crystal & space group & case & functional & result \\
\hline
tetragonal FeCoNi & I4mm & +2% biaxial strain in the (100) plane, other dimensions held & DFT (PBE) & average nearest-neighbour interatomic distance 2.490 Å; shortest Fe–neighbor distance in the first coordination shell 2.490 Å; longest center-to-vertex distance in the Fe coordination polyhedron 2.590 Å \\
BAlP2 & P-4m2 & +3% shear strain between [110] and [001] & DFT (PBEsol) & average nearest-neighbour interatomic distance 2.101 Å; shortest Al–neighbor distance in the first coordination shell 2.306 Å; longest center-to-vertex distance in the Al coordination polyhedron 2.326 Å \\
rhombohedral EuSrSeTe & R3m & -4.5% uniaxial strain along [0001], other dimensions held & DFT (PBE) & average nearest-neighbour interatomic distance 3.116 Å; shortest Sr–neighbor distance in the first coordination shell 3.125 Å; longest center-to-vertex distance in the Sr coordination polyhedron 3.256 Å \\
orthorhombic Pb5SSe2Te2 & Imm2 & on the lattice of Sn5SSe2Te2 & DFT (PBEsol) & average nearest-neighbour interatomic distance 2.969 Å; Pb-site bond length averaged over the 6 nearest neighbours 3.030 Å \\
trigonal In2AlN3 & P3m1 & +2% biaxial strain in the (10-10) plane, other dimensions held & DFT (PBEsol) & average nearest-neighbour interatomic distance 2.050 Å; shortest N–neighbor distance in the first coordination shell 1.898 Å; longest center-to-vertex distance in the N coordination polyhedron 2.229 Å \\
HfV3Si8 & Amm2 & on the lattice of HfTi3Si8 & DFT (PBEsol) & average nearest-neighbour interatomic distance 2.506 Å; V-site bond length averaged over the 10 nearest neighbours 2.655 Å \\
orthorhombic ordered Sn0.25Si0.75 & Imm2 & on the lattice of GeSi3 & DFT (PBEsol) & average nearest-neighbour interatomic distance 2.334 Å; Sn-site bond length averaged over the 4 nearest neighbours 2.505 Å \\
sodalite-type MgO & - & -3% biaxial strain in the (001) plane, other dimensions held & DFT (PBE) & average nearest-neighbour interatomic distance 1.945 Å; shortest O–neighbor distance in the first coordination shell 1.941 Å; longest center-to-vertex distance in the O coordination polyhedron 1.956 Å \\